First-principles data

When Zn3MoO6 [R3] (+2% isotropic strain within the (0001) plane) is calculated with r2SCAN (remark: without LO-TO splitting), the maximum zone-center phonon frequency (no LO-TO splitting) is 848 1/cm.
We ran PBEsol+DMFT on TaFe2In [Fm-3m] and found that its largest screened d-shell local moment in the paramagnetic phase is 0.207 Bohr magnetons, its max. d-shell μ_inst is 1.726 Bohr magnetons and its mass enhancement factor is 1.596.
When KY2F7 [Cmmm] is calculated with SevenNet-0+D3(BJ) (machine-learned potential) (remark: without LO-TO splitting), the maximum zone-center phonon frequency (no LO-TO splitting) is 519 1/cm.
When WRuCoNi [Pmmm] (+1% isotropic strain within the (001) plane) is calculated with r2SCAN, the unit cell dimension a is 3.672 Å, the b lattice parameter is 3.718 Å, the c is 3.696 Å, the density is 13.24 g/cm^3, the nearest-neighbor distance averaged over all atoms is 2.605 Å and the minimum first-shell distance around Ni is 2.605 Å.
We ran PBEsol on ScGaF6 [R-3] (remark: without LO-TO splitting) and found that its maximum zone-center phonon frequency (no LO-TO splitting) is 648 1/cm.
We ran MACE-MPA-0 (machine-learned potential) on NbNiB [P-62m] and found that its E_f is -0.53 eV atom⁻¹.
When ZrWS4 [Cm] is calculated with GFN1-xTB (tight binding) (remark: doubtful: it relaxed to a cell whose proportions differ from the given one's by over 8%; without LO-TO splitting), the maximum zone-center phonon frequency (no LO-TO splitting) is 370 1/cm.
We ran r2SCAN+D3(BJ) on ordered Hf0.5Ti0.5SeTe [P-3m1] (uniaxial strain ε = +1.5% along [11-20]) and found that its average strain perpendicular to the loading direction is -0.306 %.